## Cs2CePmSe4 (space group P2/m, No. 10)
r2SCAN+rVV10 results
enthalpy of formation: -2.0 eV atom⁻¹

## BiPaTe4 (space group P2/m, No. 10)
r2SCAN+rVV10 results
enthalpy of formation: -0.6 eV atom⁻¹

## Co2Pd5Pt4 (space group P2/m, No. 10)
r2SCAN results
enthalpy of formation: 0.0 eV atom⁻¹

## RbHgSb (space group P63/mmc, No. 194)
r2SCAN+rVV10 results
enthalpy of formation: -0.5 eV atom⁻¹